DFT results

- reaction MoHCp(CO)3* → MoCp(CO)3* + H* on Mo(110) precovered with 1.7 (Cp) per nm², 1.75 nm² cell: optB88-vdW//rev-vdW-DF2 (remark: the same calculation in rev-vdW-DF2 missed its lab check on clean surfaces' barriers; an adsorbed state may be short-lived; it may split as it lands) activation barrier from the adsorbed reactant 0.00 eV
- elementary step SiH(CH3)3* → SiH(CH3)2* + CH3* on Ir(111) at an F precoverage of 11.6 nm⁻², 1.03 nm² cell: optB88-vdW//rev-vdW-DF2 (remark: the same calculation in rev-vdW-DF2 missed its lab check on clean surfaces' barriers; an adsorbed state may be short-lived; only an estimate, as no saddle converged) activation barrier from the adsorbed reactant 0.83 eV
- the reaction HCHO* → HCO* + H* on Ru(0001) precovered with 2.0 CH2CHCHCH2 per nm², 1.02 nm² cell: RPBE//rev-vdW-DF2 activation barrier from the adsorbed reactant 0.25 eV, energy of the transition state less that on the clean surface, both relative to the gas 0.13 eV
- the reaction HCOOH* → HCOO* + H* on Rh(111) precovered with 1.9 (EtCp) per nm², 1.57 nm² cell: optB88-vdW//rev-vdW-DF2 (remark: the same calculation in rev-vdW-DF2 missed its lab check on clean surfaces' barriers) activation barrier from the adsorbed reactant 0.15 eV, reverse activation barrier from the separately adsorbed products 0.87 eV